Computed values

(01-12) InF3 surface, reaction In(CO)* + 3 F* → In vacancy + InF3(CO)(g) at a top In atom (originally bonded to 6 F), A = 1.17 nm² per surface cell by HSE06-D3(BJ)//r2SCAN+rVV10 (remark: not checked against measurements) => etch product desorption energy 4.61 eV
one Sn dopant at a first-layer Ir lattice site of the Ir(111) slab by r2SCAN+rVV10 on rescaled rev-vdW-DF2 geometries (remark: the same calculation in rev-vdW-DF2 missed its lab check on pure metals) => substitution energy E_sub (Sn from solid α-Sn, Ir to solid Ir) -1.52 eV, ΔE_seg (this site minus the equivalent site at 4.4 Å depth) -2.15 eV
SiHCl3 adsorbate on an unpassivated Si0.5Ge0.5(100) substrate, p(2×2) buckled-dimer reconstruction, associative (non-dissociative) adsorption at 0.82 nm⁻² by r2SCAN+rVV10 (remark: this method missed its lab check; one random arrangement of the alloy; at best metastable, as a reacted form is lower in r2SCAN+rVV10) => binding energy to the surface (negative if bound) -0.45 eV
HfO2 (space group Pca21), interstitial As, with the pure elements as reservoirs by rev-vdW-DF2 with HSE06 band edges (remark: a lower state may be missing; not checked against measurements) => defect formation energy at mid-gap 7.12 eV, stable charge state q at midgap E_F 1 e
the fourth intermediate in the aqueous cleavage of the Si-N bond of SiF3-N(SiH3)2 (a cluster model of silicon nitride) by water (helped by F⁻), 3 further explicit waters, etchant at 1 mol/L, associative path; at this point: adduct by B3LYP-D4/C-PCM => Si-N bond distance (bond to the leaving group) 1.747 Å, Si–O bond distance (new bond) 1.687 Å, ∠(new bond, bond to LG) 124 °
gas-phase DEA reaction RhF(OH) + e⁻ → Rh(OH) + F⁻ by CCSD(T)//ωB97X-D3(BJ) (remark: not checked against measurements) => E_th (thermochemical, 0 K) 1.09 eV
Si(100)-(2×1), with one Cl on each dimer atom, etch step (*O)(*Si)(*SiCl)SiCl + Cl2(g) → (*O)(*Si)SiCl2 + *SiCl2 (Cl2 breaking the Si-Si dimer bond; O inserted in one of its back bonds), 1.18 nm² cell by r2SCAN+rVV10 (remark: this method missed its lab check on barriers; a lower path may exist) => E_act (adsorbed reactants → TS) 0.58 eV, E_TS (relative to separated reactants) 0.37 eV, overall activation energy (maximum energy increase from any state to any subsequent state) 0.58 eV
H-loss channel forming CHF2CF2⁻ in DEA to gaseous CHF2CHF2, parent molecule: 1,1,2,2-tetrafluoroethane by ωB97M-V//ωB97X-D3(BJ) (remark: not checked against measurements) => E_th (thermochemical, 0 K) 2.72 eV
CoSi2(111) without adsorbates, its outer trilayer consisting of one Co plane between two Si planes, surface Co atom (bonded to 6 Si, and to S of the adsorbate; level with the adsorbate-free surface's top heavy atom) beside reacted SF6 (split into F3S (on Co) and 3 × F (on Si)), adsorbate coverage of 0.91 per nm² by RPBE ΔSCF on r2SCAN+rVV10 geometries (remark: its lab check passed, but had no case like this; its calibration, in a metal, may not carry over; other products may be lower) => binding energy of the Co 2p3/2 photoemission line (zero at the Fermi level, calibrated using one measured line) 779.39 eV
decomposition of chemisorbed or physisorbed CH3C(O)CHCCH to surface-bound CH2C(O)CHCCH and H on Al/Ir-terminated IrAl(110) by harmonic transition-state theory on r2SCAN+rVV10//rev-vdW-DF2 (remark: the same calculation in rev-vdW-DF2 missed its lab check on barriers) => base-10 logarithm of the forward reaction rate constant in s⁻¹ at 200 °C 2.7, base-10 logarithm of the forward reaction rate constant in s⁻¹ at 300 °C 4.4, base-10 logarithm of the forward reaction rate constant in s⁻¹ at 400 °C 5.5, log10 of the backward rate constant in site⁻¹ s⁻¹ at 300 °C and unit coverages 2.0
interstitial H near the interface of amorphous Al2O3 on β-Ga2O3(-201), on the a-Al2O3 side, 1.2 Å from interface 2, bonds: 1 O at charge +1, 1 Ga at charge -1 by HISS (remark: one site in one model; the same calculation in HSE06 missed its lab check) => Fermi-level position of the +1/-1 charge-state crossover above the β-Ga2O3 VBM 4.72 eV
bare Au(111), ordered monolayer of the thiol C12H26S (R-SH → RS* + ½ H2, R = dodecyl), 3.92 molecules per nm², 2 per cell by rev-vdW-DF2 (remark: this kind of calculation missed its lab check; without the metal adatoms that real thiolates bind; such changes were mostly too negative; without the herringbone reconstruction) => work function change upon coating -1.41 eV
wurtzite Ga0.75Sc0.25N with Gd on 8.33% of the cation sites, stress-free, one quasi-random Ga32Sc12Gd4N48 cell by r2SCAN+rVV10 => mean basal-plane Born effective charge of N (⊥ c) -2.84 e, average Born effective charge of N along the c axis -2.99 e
pristine C54 TiSi2(001), C atom (bonded to H, 2 C and Co, and to Ti of the surface; C-C 1.45 Å, C-Co 2.00 Å, C-surface Ti 2.45 Å) of intact adsorbed CoCp2, adsorbate coverage of 0.64 per nm² by PBEsol ΔSCF on r2SCAN+rVV10 geometries (remark: its lab check passed, but had no case like this; the thin slab distorts; the surface is metastable, as it has a lower form; partly dissociated, with a bond stretched by over 18%) => binding energy of the C 1s photoemission line (zero at the Fermi level, calibrated using one measured line) 284.38 eV
Ge(100)-(2×1), with one Cl on each dimer atom, etch step (*Ge)2(*GeCl)GeCl + H2O(g) → (*Ge)2GeCl(OH) + *GeHCl (H2O breaking the Ge-Ge dimer bond), 1.28 nm² cell by HSE06-D3(BJ)//r2SCAN+rVV10 (remark: its k-points omit Γ, so the gap may be too wide) => calculated thin-slab energy gap before the reaction step, taking surface states into account 1.69 eV, highest occupied orbital energy of the initial slab on the absolute vacuum scale -6.68 eV, E_LUMO − E_vac of the slab before reaction -4.99 eV, calculated thin-slab bandgap (transition state, surface states included) 1.71 eV, calculated electronic band gap of the product-adsorbed thin slab, with surface states included 1.71 eV
amorphous Al2O3 with 7.2 OH per nm², reaction C4H10O3P* + H2 → BuPO3H2 + H* at a full inhibitor layer of butylphosphonic acid (bound by BuPO3H2 + OH* → PC4H10O3* + H2O; 5.4 per nm²), 1.11 nm² cell, gas at 10 Pa by transition-state theory on rev-vdW-DF2//r2SCAN+rVV10 (remark: r2SCAN+rVV10 missed its lab check on layers' densities and losses; a higher saddle may lie on the way; one patch of a glass that a learned potential made; the reference surface relaxed to a lower form; the slab has a lower form) => Arrhenius activation energy for reaction from the adsorbed state (250 °C) 1.81 eV, log10 k_fwd (k_fwd in s⁻¹, adsorbed reactant) at 250 °C -7.0, log10 of the rate constant of the reverse reaction in s⁻¹ at 250 °C 11.1, log10 of the probability of reaction per gas-surface collision at 250 °C -19.8
amorphous In-Ga-Zn oxide (In:Ga:Zn = 2:1:1), Zn atom (bonded to 4 O; 3.22 Å from the defect) at an O vacancy holding two H (charge +2; as one H on metal and a hydroxyl; the missing O was bonded to 2 In and 2 Zn; nearest metals Zn at 1.9 Å, In at 2.2 Å, In at 2.2 Å, Zn at 2.6 Å and Zn at 3.5 Å) by DFT-r2SCAN (remark: not checked against measurements; a learned potential made the glass; without the cell's charged background, about 0.2 eV higher per unit of positive charge; with the core hole its sign may differ) => initial-state Zn 1s core-level binding energy shift relative to the Zn average in the defect-free film -0.05 eV, initial-state contribution to the Zn 1s binding energy shift, referenced to the same atom with no defect present 0.08 eV
Si-substituted GaN (P63mc, Ga-site dopant fraction 6.25%, dopant concentration 2.7×10²¹ cm⁻³), periodic neutral impurities, r2SCAN lattice of the undoped host, spin-orbit coupling neglected by TASK on r2SCAN geometries (remark: not checked against measurements) => Fermi level position above the CBM (pristine host, same electron density, compensating jellium) 1.920 eV
gas-phase ion-pair formation e⁻ + GaMe3(NMe3) → GaMe3⁻ + NMe3⁺ + e⁻ by ωB97M-V//ωB97X-D3(BJ) (remark: not checked against measurements) => E_th (thermochemical, 0 K) 8.80 eV
wurtzite AlN with C on 4.17% of the anion sites and O on 4.17% of the anion sites, stress-free, Al48C2N44O2 cell by DFT-r2SCAN (remark: the same calculation in r2SCAN+rVV10 missed its lab check) => high-frequency dielectric constant perpendicular to the c axis 4.23, ε_∞ parallel to c 4.43
the reaction Al(CH3CH(CH2)CH3)Cl* → Al(CH3CH(CH2)CH3)* + Cl* on Al/Sc-terminated Al3Sc(111) by r2SCAN+rVV10//rev-vdW-DF2 (remark: this method puts whole depositions too far uphill) => ΔE_rxn (species adsorbed separately) 0.01 eV
α-cristobalite SiO2(101) with 4.9 single silanols per nm², surface O atom (bonded to Si; accepting an H bond from N, accepting an H bond from O; 0.5 Å below the adsorbate-free surface's top heavy atom) beside reacted Zr(NEt2)4 (turned into C16H42N4Zr (with H2 from the slab, on O)), coverage 0.61 per nm² by r2SCAN ΔSCF on r2SCAN+rVV10 geometries (remark: its lab check passed, but had no case like this; other products may be lower) => O 1s BE (vs. E_vac of the adsorbate-free surface, one-point calibration to experiment) 535.24 eV, E_B(O 1s) − E_B(substrate O 1s) -2.73 eV, initial-state contribution to the substrate-referenced oxygen 1s binding-energy shift -2.00 eV, final-state component of the O 1s CLS (referenced to the substrate line) -0.73 eV
reaction CF3OCH3(g) + e⁻ → CH3OCF2⁻(g, rearranged) + F(g), parent molecule: methyl trifluoromethyl ether by ωB97M-V//ωB97X-D3(BJ) (remark: not checked against measurements) => E_th (thermochemical, 0 K) 1.58 eV
indium nitride (space group P6_3mc, No. 186), 1/3[-12-10](10-10) slip, glide-plane interlayer distance 2.01 Å, compressed 3% perpendicular to the slip plane, enthalpy at that constant normal stress by PBEsol on r2SCAN geometries (remark: not checked against measurements) => γ_us (normal relaxation only) 1484 mJ/m²